Computed values

DFT-HSE06 predicts that the (101) surface of rubidium osmium oxide Rb2OsO4 in I-42m (d_slab = 5.1 Å) has a surface energy of 0.11 J/m2.
DFT-HSE06 gives the (11-20) surface of RuCo2PtAl4 in R-3m (6.2 Å film) (remark: doubtful: it includes the strain energy of another functional's geometry) a surface energy of 2.22 J/m2.